First-principles data

1. α-cristobalite SiO₂(101) slab with single (Q3) silanols at a coverage of 4.9 nm⁻², Nb atom (bonded to 5 F, and to O of the surface) of intact adsorbed NbF5, surface coverage 0.61 nm⁻²: r2SCAN+rVV10 shortest Nb–F bond 1.84 angstrom, maximum Nb–F bond length 1.91 angstrom, Nb(adsorbate)-O(surface) bond distance 2.25 angstrom, vertical position with respect to the top non-H surface atom prior to adsorption 2.1 angstrom